First-principles data

1. Au3InBiSb in Amm2: GAM (remark: doubtful: it includes the strain energy of another functional's geometry) energy of mixing ΔE_mix (reference states: Au3InBi2 and Au3InSb2, both in space group Cmcm) 1.736 meV atom⁻¹
2. Au6In2Bi3Sb in Pm: hybrid DFT (HSE06) (remark: doubtful: it includes the strain energy of another functional's geometry) energy of mixing ΔE_mix (reference states: Au3InBi2 and Au3InSb2, both in space group Cmcm) -0.840 meV atom⁻¹